The Nb-F pair (Nb_Zr–F_i) in monoclinic ZrO2 [P2_1/c, No. 14] was studied in PBE0 (remark: Nb_Zr–F_i can rearrange into a lower defect; F_i can rearrange into a lower defect), where its binding energy (positive if they attract) (Nb_Zr(+1) + F_i(-1) → Nb_Zr–F_i(0)) equals 0.28 eV, its binding energy (positive if they attract) (Nb_Zr(0) + F_i(-1) → Nb_Zr–F_i(-1)) equals 0.10 eV and its binding energy (positive if they attract) (Nb_Zr(-1) + F_i(-1) → Nb_Zr–F_i(-2)) equals 0.00 eV.
Within hybrid DFT (HSE06), the Sc-Ti pair (Sc_Hf–Ti_Hf) in monoclinic ordered Hf0.5Zr0.5O2 [Pc, No. 7] (compositionally ordered alloy) (remark: the host may rearrange around Sc_Hf–Ti_Hf(+2); the host may rearrange around Sc_Hf(+1); the host may rearrange around Ti_Hf(+2)) is found to have a binding energy (positive if they attract) (Fermi level at the host's own trapped hole's level) of -0.06 eV.